Simulation summary

A silver-for-hafnium substitution ($\mathrm{Ag_{Hf}}$) in HfO$_2$ (P4$_2$/nmc) was studied in HSE06 (remark: less sure for a partly filled d or f shell; the host's gap may be too narrow), where its (1+/2-) thermodynamic transition level above the valence band edge equals 1.74 eV, its (1+/2-) thermodynamic transition level below the conduction band edge equals 4.59 eV, its (2-/3-) thermodynamic transition level above the valence band edge equals 2.35 eV, its (2-/3-) thermodynamic transition level below the conduction band edge equals 3.98 eV, its (3-/4-) thermodynamic transition level above the valence band edge equals 5.83 eV and its (3-/4-) thermodynamic transition level below the conduction band edge equals 0.51 eV.
Within DD-PBE0 on r2SCAN geometries, an additional Sn atom in carbon-doped oxide (SiCOH) with one methyl per Si atom (ground-state site in each structural model, averaged over models) (remark: not checked against measurements; the glass is a bond-switching model) is found to have a (2+/1+) thermodynamic transition level above the valence band edge of 3.77 eV and a (1+/0) thermodynamic transition level above the valence band edge of 4.67 eV.